First-principles data

[PBE0-D3(BJ)] the gas-phase reaction Sc(iPr)3 → Sc(iPr)2 + iPr: interatomic distance from scandium to the carbon atom of the leaving ligand in the reactant = 2.183 Å, total Wiberg-Mayer bond index to the leaving ligand = 0.70, relaxed force constant of the dissociating bond = 162 N/m, total Bader charge of the departing ligand in the reactant complex = -0.61 e, electronic bond dissociation energy without fragment relaxation = 301 kJ mol⁻¹